DFT results

According to DFT (PBEsol), ScGe (Cmcm) ((100) plane strained biaxially by +1%) has a longest distance from Sc to its first shell of neighbours of 3.022 Å and a strain normal to the (100) plane of -0.716 %.

At the rev-vdW-DF2 level, Cs2Pb2ClBr5 (Fmm2) (-2.4% biaxial strain in the (010) plane) shows a mean electron mass of 0.24 m_e.